1. H-terminated Si(100)-(2×1) (one H per dimer atom), O atom (in C5H13AlO; bonded to C and Al, and to Si of the surface) of reacted AlMe2(OiPr) (inserted into a surface Si-Si bond), 0.85 nm⁻² coverage: r2SCAN ΔSCF on r2SCAN+rVV10 geometries (remark: not checked against measurements; other products may be lower) O 1s core-level shift with respect to O bound to C and Al in gaseous dimethylaluminum isopropoxide 0.86 eV, initial-state part of the O 1s shift (relative to O bonded to C and Al in gaseous AlMe2(OiPr)) 2.75 eV, final-state (screening) part of the O 1s shift (relative to O bonded to C and Al in gaseous AlMe2(OiPr)) -1.89 eV
2. InP, Mg in an interstitial position (Mg_i), charge state +2, free-carrier scattering neglected, defect concentration 1 × 10²⁰ cm⁻³: PBEsol (partly with r2SCAN force constants) + T-matrix and Boltzmann transport (remark: the same calculation in r2SCAN missed its lab check on dopants that give free carriers; the defect's scattering is probably a little low) κL reduction at 300 K 50 %, Δ(1/κ) at 300 K 19 m K/kW